Calculated properties

Task: estimate the GFN1-xTB (tight binding) result for AlB6As7 (#42).
Answer: lowest zone-center optical phonon frequency (negative if imaginary) -226.4 cm⁻¹

Q: What does DFT-PBE give for RuFe3Sn4 (R3)?
A: The cell volume per atom is 17 Å3/atom.

Task: estimate the DFT-r2SCAN result for Co (#225).
Answer: θ_D from elastic constants 526.9 K
Experiment gives Co (Fm-3m) a Debye temperature of 410 K (cubic).

Q: What does DFT-PBEsol give for ordered K0.75Rb0.25NaSe (#215)?
A: The conduction-band effective mass is 0.27 m0.

Q: What does PBEsol+D3(BJ) give for ordered Ge1.5Si1.5N4 (#5) (+1% axial strain in the [100] direction)?
A: The conduction-band effective mass is 0.38 m0.

Q: What does PET-OMAD-S (machine-learned potential) give for ordered CdSe0.5Te0.5 (#156) (at 2 GPa)?
A: The cell volume per atom is 30 Å3/atom.

Q: What does PET-MAD-S 1.6+D3(BJ) (machine-learned potential) give for Hf3Si3N8 (R-3m)?
A: The lowest zone-center optical phonon frequency (negative if imaginary) is 122.8 cm⁻¹.

Q: What does optB88-vdW give for NbIr3 (#221)?
A: The bulk modulus B is 314 GPa.

Task: estimate the PET-OMat-S (machine-learned potential) result for FeNi5 (#164) (+2.4% axial strain in the [0001] direction).
Answer: strain energy 6.003 meV per atom and uniaxial stress (+ tensile, − compressive) 7.240 GPa

Q: What does DFT-PBEsol give for HfTi2NbN4 (#25)?
A: The cell volume per atom is 10 Å3/atom.

Q: What does DFT-r2SCAN give for Li3PbGaTe4 (#215)?
A: The cell volume per atom is 31 Å3/atom.

Q: What does MACE-MPA-0+D3(BJ) (machine-learned potential) give for ordered Hf0.25Zr0.75O2 (#6) (-1.2% (001) biaxial strain)?
A: The cell volume per atom is 12 Å3/atom.

Task: estimate the DFT-PBE result for a free-standing 2D crystal of ordered MoS1.5Se0.5 (+0.5% in-plane biaxial strain).
Answer: direction-averaged hole mass m_h (harmonic mean) 3.056 m0, strain energy 0.557 meV per atom and average in-plane stress (tensile positive) 0.761 N/m

Task: estimate the DFT-r2SCAN result for ordered Ga0.4Al0.6Sb (#119) (at 6 GPa).
Answer: conduction-band effective mass 0.27 m0

Task: estimate the DFT-PBEsol result for beta-Li3N (#194) (remark: without LO-TO splitting).
Answer: maximum zone-center phonon frequency (no LO-TO splitting) 617 cm⁻¹

Task: estimate the revPBE result for LaGa2 (#191).
Answer: calculated E_gap 0.0 eV
Experiment gives LaGa2 (P6/mmm) a band gap of 0 eV (a metal, no gap).